Computed values

## CoSi2 in I4/mcm
SevenNet-l3i5 (machine-learned potential) results
E_form: -0.34 eV per atom
experimental value: CoSi2 (Fm-3m): formation enthalpy = -24.6 kcal/mol (298 K)

## Ca3Si5 in P-62m
hybrid DFT (HSE06) results
K0: 53 GPa